Computed values

Task: estimate the MACE-MPA-0 (machine-learned potential) result for Cs2KCr3Te6 (C2/m, monoclinic).
Answer: transverse sound velocity vt of the polycrystalline aggregate 1.963 km s⁻¹ and Debye temperature (elastic) 203.1 K

Q: What does MACE-MPA-0 (machine-learned potential) give for ordered Mg0.5Cd0.125Hg0.125Zn0.25Se (Pm, monoclinic)?
A: The transverse sound velocity vt of the polycrystalline aggregate is 1.966 km s⁻¹ and the Debye temperature (elastic) is 218.5 K.